DFT results

Compound, System, Method, Remark, Intensity-weighted centroid of the harmonic frequencies [cm^-1]
low-cristobalite SiO₂(101) (single-silanol coverage: 4.9 nm⁻²), "band of the antisymmetric Si-C stretch of CH3 bonded to Si (mixed with the rock of CH3 bonded to Si; 2 modes per cell) at the reacting site before the step O-SiMe3* + AlCl3 → O-AlCl2* + SiMe3Cl (earlier: SiMe3(NMe2) binds at O-H and loses NMe2 as HNMe2), in-plane cell area of 1.6 nm²", PBEsol, "such values missed their lab check in r2SCAN+rVV10; less sure, as it couples to atoms that were held", 670